First-principles data

Sc$_{2}$SeTe$_{2}$, 2D sheet
functional: GGA-PBEsol
remark: doubtful
IP: 5.36 eV

MoO$_{3}$, 2D sheet
functional: LDA
IP: 8.77 eV

HfZrN$_{2}$I$_{2}$, 2D sheet
functional: GGA-PBEsol
remark: doubtful
IP: 4.84 eV

GeSb$_{2}$Se$_{2}$Te$_{2}$, 2D sheet
functional: SCAN
remark: doubtful
IP: 5.79 eV

Tl2O, sheet, -1.5% biaxial strain in its plane
functional: GGA-PBEsol
IP: 4.87 eV

ordered MoSe$_{1.75}$S$_{0.25}$, 2D sheet, biaxial in-plane strain ε = -1%
functional: GGA-PBE
remark: doubtful
IP: 5.17 eV

WSSe, 2D sheet
functional: r²SCAN
remark: doubtful
IP: 5.25 eV

MoS$_{2}$, 2D sheet, biaxial in-plane strain ε = -1.6%
functional: r²SCAN
IP: 6.12 eV

ZrSe$_{2}$, 2D sheet
functional: rVV10
IP: 5.74 eV

PtZrSnSe$_{6}$, 2D sheet
functional: LDA
IP: 5.81 eV

AlGe2S5Sb, isolated sheet, biaxially strained in plane by -1.6%
functional: GGA-PBEsol
remark: doubtful
IP: 4.54 eV

HfSSe, 2D sheet
functional: vdW-DF-C09
remark: doubtful
IP: 5.69 eV